[r2SCAN with semicore states] amorphous InGaZnO₄ with a low mass density of 4.75 g cm⁻³, Ga atom (bonded to 4 O at 1.85 to 1.88 Å), defect-free, melt-quenched sample 5 (remark: such values missed their lab check; a learned potential made the glass): quadrupole coupling C_Q of ⁷¹Ga = 6.5 MHz